Simulation summary

When the gas-phase ion-pair formation e⁻ + nBuOH → CH2CH2OH⁺ (rearranged) + C2H5⁻ + e⁻ (parent molecule: 1-butanol) is calculated with r²SCAN-D4//ωB97X-D3(BJ) (remark: not checked against measurements), the 0 K thermochemical threshold energy is 10.23 eV.
When Al on Hf's site in monoclinic HfO2 in P21/c (charge 0, spin 1/2, about C1 symmetry, nucleus: Hf with 7 O at 2.04 to 2.29 Å, 2.29 Å from the atom with the most spin) is calculated with PBEsol on HSE06 geometries (remark: a lower, rearranged state exists), the Voronoi spin population of the atom is -0.010 electrons.
When rutile TiO2 with 2 Ge for Ti in 8 formula units (one quasi-random cell, stress-free, space group P1) is calculated with PBEsol (remark: not checked against measurements), the softest optical mode frequency at Γ (24 atoms per cell, LO-TO splitting not included) is 43 cm^-1 and the highest Γ-point optical phonon frequency (24-atom cell, without LO-TO splitting) is 802 cm^-1.
We ran HSE06+rVV10 on r²SCAN+rVV10 geometries on one K atom on free-standing pristine monolayer GaSe (remark: the same calculation in r2SCAN+rVV10 missed its lab check) and found that its E_b at the lowest-energy site, relative to the free atom (positive = bound) is 1.03 eV and its saddle-point energy for permeation relative to the free atom is 1.92 eV.
When HfCl4 adsorbed on a full inhibitor layer of (dimethylamino)trimethylsilane (bound by SiMe3(NMe2) + H* → SiC3H9* + C2H7N; 2.8 per nm²), less one molecule per cell, on amorphous SiO2 surface bearing 4.1 OH groups per nm² (10 Pa gas pressure, 1.45 nm² cell) is calculated with transition-state theory on optB88-vdW//r²SCAN+rVV10 (remark: not checked against measurements; one patch of a glass that a learned potential made; the slab has a lower form; with estimated vibrations), the log10(θ) at adsorption-desorption equilibrium for the intact molecule, 250 °C, reactions ignored is -4.0.
We ran LAK + Boltzmann transport with a constant mean free path on Th3P4-type La3Se4 (r²SCAN geometry) (remark: not checked against measurements; without dispersion, so weakly bound layers or chains may lie too far apart) and found that its [ρ(B) − ρ(0)]/ρ(0) (orbital, B ⊥ J, mean of three axes, Bλ = 100 T nm) is 0.62 %, its [ρ(B) − ρ(0)]/ρ(0) (orbital, B ⊥ J, mean of three axes, Bλ = 1000 T nm) is 19 %, its orbital LMR at B × MFP = 100 T nm (mean of three axes) is 0.41 % and its orbital LMR at B × MFP = 1000 T nm (mean of three axes) is 10 %.
We ran HSE06 + Boltzmann transport with a constant relaxation time on LuCu4Al8 intermetallic in I4/mmm (r²SCAN geometry) (remark: the same calculation in r2SCAN missed its lab check on Hall coefficients for a constant mean free path; a component's sign depends on the scattering that is assumed) and found that its low-field Hall coefficient R_0 for H ∥ a at T = 295 K is 5.84 ×10⁻¹⁰ m³/C, its low-field ordinary Hall coeff. (295 K, B ∥ c, n-type negative) is 1.80 ×10⁻¹⁰ m³/C and its orientation-averaged normal Hall coefficient at 295 K (low field, negative for n-type conduction) is 4.49 ×10⁻¹⁰ m³/C.
When the aqueous species Si(SiH3)2(OH)–GeH3 (pre-attack state, target bond denoted by the dash) is calculated with B3LYP-D4/C-PCM, the d(Si–Ge) for the bond to the leaving group is 2.400 angstrom.
We ran HSE06 on r²SCAN+rVV10 geometries on zinc blende AlN with Mg on 4.17% of the cation sites and Ta on 2.08% of the cation sites (stress-free, one quasi-random Al45Mg2TaN48 cell) (remark: this method missed its lab check) and found that its calculated E_g (counting any defect levels) is 3.3 eV.
We ran HSE06 + transition-state theory with r²SCAN prefactors on H interstitial defect in amorphous InGaZnO4, cooling rate = 3 K/ps (site-averaged) (remark: a learned potential made the glass; not checked against measurements; in r2SCAN it would probably ionise first at some sites) and found that its log10 hopping rate [s⁻¹], easiest (lowest-E_a) H hop among metals, charge -1, 100 °C is 3.7, its log10 hopping rate [s⁻¹], easiest (lowest-E_a) H hop among metals, charge -1, 250 °C is 6.4 and its log10 hopping rate [s⁻¹], easiest (lowest-E_a) H hop among metals, charge -1, 400 °C is 7.9.
We ran G₀W₀@r²SCAN + r²SCAN+rVV10 relaxation energies on a substitutional vanadium impurity at the boron site in h-BN (remark: less sure for a partly filled d or f shell; an unsure finite-size correction; the host's gap may be too narrow; not converged with the cell's size; not checked against measurements) and found that its double donor level (2+/1+) above E_v is 0.73 eV.
We ran ωB97M-V//ωB97X-D3(BJ) on gaseous InCl(NH2)⁺ (cation of: amidochloroindium) and found that its ground-state spin multiplicity (2S + 1) is 1.
When an isolated 1.11 nm thick (0001) slab of MoP (molybdenum phosphide) in P-6m2 (7 atomic layers thick, Mo-terminated top and bottom, top side covered with 5.5 ordered F adatoms per nm²) is calculated with r2SCAN (remark: this method missed its lab check on elements' work functions; magnetic here, unlike the bulk, perhaps spuriously), the (Φ_top + Φ_bottom)/2 is 4.37 eV.
We ran r²SCAN+rVV10 on NH3 adsorbed on TiN(111), with a full layer of O in the places of the next N (coverage 1.08 per nm², intact) (remark: an idealized termination) and found that its Bader net charge on the adsorbed molecule or its fragments is 0.16 e and its ΔΦ is -1.51 eV.
We ran PBE0-D3(BJ) on the gas-phase reaction BiH2(vinyl) → BiH + C2H4 and found that its size of the imaginary frequency along the reaction coordinate at the transition state is 1014 cm^-1, its length of the Bi-H bond being cleaved at the first-order saddle point is 1.867 angstrom, its length of the Bi-C bond being cleaved at the first-order saddle point is 2.316 angstrom and its C-H distance of the forming bond at the TS is 1.498 angstrom.
When CCHC(C)O* → CCC(C)O* + H* on Mo(321) is calculated with harmonic transition-state theory on RPBE//rev-vdW-DF2, the log₁₀ of the forward rate constant k_f (s⁻¹) at 200 °C is 4.3, the log₁₀ of the forward rate constant k_f (s⁻¹) at 300 °C is 5.9, the log₁₀ of the forward rate constant k_f (s⁻¹) at 400 °C is 7.0 and the 300 °C reverse rate constant per site at unit coverages, log10(k/s⁻¹) is 4.8.